Calculated properties

Task: estimate the DFT-HSE06 result for Ga4P3Bi (P-43m, No. 215).
Answer: calculated energy gap 0.65 eV

Task: estimate the MACE-MPA-0 (machine-learned potential) result for Fe5SiAs (P4/mmm, No. 123) (remark: doubtful: it relaxed to a cell whose proportions differ from the given one's by over 8%).
Answer: B0 144 GPa

Task: estimate the LAK result for intermetallic Ti2ZnSn (I4/mmm, No. 139).
Answer: DOS within ~0.2 eV of EF 0.685 states/eV per atom and avg. Fermi velocity vF 3.745 10⁵ m/s

Q: What does SevenNet-l3i5 (machine-learned potential) give for Sc3SeS2 (Cmcm, No. 63)?
A: The shear modulus (VRH average) is 38.00 GPa, the polycrystalline Young's modulus (Hill) is 100.6 GPa, the highest Γ-point phonon frequency of the simulation cell is 289.1 cm^-1, the energy of mixing ΔE_mix (reference states: ScS and ScSe, both in space group P63/mmc) is -3.133 meV/atom, the ν_VRH is 0.323 and the longitudinal sound velocity vl (polycrystalline) is 5.986 km s⁻¹.

Q: What does DFT-r2SCAN give for Ba4TeSI2 (P2/m, No. 10)?
A: The enthalpy of formation is -1.99 eV atom⁻¹.

Q: What does DFT (LDA) give for WNb5C3N3 (P3m1, No. 156)?
A: The enthalpy of formation is -0.96 eV atom⁻¹.

Q: What does PET-OMat-S+D3(BJ) (machine-learned potential) give for GaAl3In2As4P2 (Cm, No. 8) (at p = 1 GPa)?
A: The atomic volume is 23.3 Å³ per atom.

Q: What does PET-OMat-S (machine-learned potential) give for tetragonal YOF (P4/nmm) (+1.5% shear strain between [110] and [001])?
A: The strain energy Es is 0.268 meV/atom and the τ is 0.426 GPa.